According to r²SCAN+rVV10, tin molybdenum selenide (SnMoSe4) (Cm) (at 4 gigapascals) has a lattice constant a of 11.77 Å, a lattice constant b of 3.462 Å, a lattice constant c of 6.483 Å, a density of 6.812 g/cm³, a mean distance to the nearest neighbour of 2.559 Å and a shortest distance from Sn to its first shell of neighbours of 2.728 Å. According to GGA-PBEsol, A15 Ta3Au (Pm-3n) (+2.4% uniaxial deformation along [110]) has a computed band gap of 0.00 eV. As measured, unstrained Ta3Au (A15, Pm-3n) has a band gap of 0 eV (a metal, no gap). At the optB86b-vdW level, MoNbSeTe3 (P3m1) (remark: doubtful: it includes the strain energy of another functional's geometry) shows a formation energy of -0.43 eV/atom. According to DFT-LDA, YReNi4 intermetallic (F-43m) (in the YMnNi4 lattice) has a density of states within about 0.2 eV of the Fermi level of 1.518 states/eV per atom, a spin polarisation near the Fermi level of 1.73 % and a largest spin moment on one atom of 1.008 μB. According to r²SCAN, eta-Mn3N2 (non-spin-polarized) has a volume of 8.5 Å³/atom. At the r²SCAN+SOC level, IrCuAl2 intermetallic (Cmme) (at 1.5 gigapascals) shows a density of states within about 0.2 eV of the Fermi level of 0.076 states/eV per atom. According to EAM (force field), Ti2Co4Al3 (P-3m1) has an elastic constant C11 of 157.6 GPa, an elastic constant C12 of 86.99 GPa, an elastic constant C13 of 60.44 GPa, an elastic constant C33 of 169.5 GPa and an elastic constant C44 of 10.31 GPa. At the r²SCAN level, hafnium thallium carbide (Hf2TlC) (P6_3/mmc) shows a volume of 17.7 Å³/atom. At the PET-OMat-S (machine-learned potential) level, Sr2Zn2GeSn (P-6m2) shows a formation energy of -0.51 eV/atom. According to r²SCAN, sanmartinite (ZnWO4) has a computed smallest direct gap of 3.278 eV. At the r²SCAN+D3(BJ) level, sodium iridium sulfide (NaIrS2) (P-3m1) shows a formation energy of -0.94 eV/atom. At the r²SCAN level, CaMgV2O7 (C2) shows a bulk modulus of 87 GPa. According to HSE, D03 Fe3Al (remark: doubtful: the run may have ended in a false, metastable or unconverged electronic or spin state) has a largest spin moment on one atom of 2.974 μB. In experiments on Fe3Al (Fm-3m), the ordered moment is 2.14 μB (D03, for Fe, the other Fe site, not Fe1). At the r²SCAN level, europium tin zinc telluride (Eu3SnZnTe5) (R3m) (at 2 gigapascals) shows a density of states within about 0.2 eV of the Fermi level of 0.801 states/eV per atom, a spin polarisation near the Fermi level of 97.36 % and a largest spin moment on one atom of 6.922 μB. At the MACE-MPA-0 (machine-learned potential) level, Mn4PdNi intermetallic (Amm2) shows a volume of 12.2 Å³/atom. According to BEEF-vdW, Ag13In3 (Amm2) (-1% uniaxial strain along [100]) has a volume of 19.5 Å³/atom. At the HSE level, Y2Zr2O7 pyrochlore (+2.4% uniaxial deformation along [001]) shows a computed band gap of 4.45 eV. According to PET-OMat-S (machine-learned potential), ZrTiMoCo (P4mm) has a formation energy of -0.17 eV/atom. At the MACE-MPA-0 (machine-learned potential) level, Sn2SiSe3S (Cm) (Cm order with 39% unlike pairs) shows a formation energy of -0.41 eV/atom. At the Stillinger-Weber (force field) level, Hg2Zn5S5Se2 (R3m) (+0.8% equibiaxial strain in (0001)) shows a volume of 22.3 Å³/atom. According to rVV10, C17H13F3O5S (P-1) has a longest distance from O to its first shell of neighbours of 1.612 Å. According to MS0, Sn5S4Se6 (P3m1) (remark: doubtful: it includes the strain energy of another functional's geometry) has a formation energy of -0.35 eV/atom. According to r²SCAN, a two-dimensional crystal of AmOBr (strained +1.5% along both in-plane axes) (remark: doubtful) has a density of states within about 0.2 eV of the Fermi level of 0.464 states/eV per atom and a spin polarisation near the Fermi level of 100 %. According to r²SCAN, Sc5Sb4S (I4/m) has a formation energy of -1.30 eV/atom. At the MGGAC level, In2SnGeGa2Se6 (Amm2) (+0.75% equibiaxial strain in (001)) shows a computed band gap of 0.00 eV. At the GGA-PBEsol level, Ga2Al2N3P (R3m) (-0.5% biaxial strain in the (0001) plane) shows a density of states within about 0.2 eV of the Fermi level of 0.127 states/eV per atom, an energy relative to the unstrained cell of 0.493 meV/atom and a mean in-plane stress, positive in tension of -1.095 GPa. At the SevenNet-l3i5 (machine-learned potential) level, Zr6CuSn intermetallic (Pm-3) shows a volume of 21.1 Å³/atom. According to HSE12s, Y4Sb3S (Pmm2) (+1.5% equibiaxial strain in (100)) has a computed band gap of 0.00 eV. According to PBEsol+DMFT, manganese copper phosphide (MnCu5P) (P4/mmm) has a computed band gap of 0.00 eV. According to AM05, Ni2CoAl5 intermetallic (Imm2) has a density of states within about 0.2 eV of the Fermi level of 0.352 states/eV per atom. At the GGA-PBEsol level, Fe2NiSn3 intermetallic (Cmmm) (remark: without LO-TO splitting) shows a highest zone-center phonon of 269 cm-1. At the r²SCAN level, KAsO3 (Immm) shows a density of 2.982 g/cm³, a mean distance to the nearest neighbour of 1.952 Å, a lattice constant a of 5.895 Å, a lattice constant b of 7.227 Å, a lattice constant c of 8.470 Å and a mean distance from the O site to its first shell of neighbours of 1.729 Å.